r²SCAN with semicore states gives a Ga atom (bonded to 4 O at 1.80 to 1.94 Å) in low-density amorphous InGaZnO4 (4.75 g/cm³) (non-defective cell, melt-quench realization 2) (remark: such values missed their lab check; a learned potential made the glass) a ⁷¹Ga QCC (C_Q) of -20.9 MHz.